DFT results

| Crystal | Space group | Method | r2SCAN starting-point direct band gap [eV] |
|---|---|---|---|
| sodium orthotantalate | P2/c | r2SCAN | 5.25 |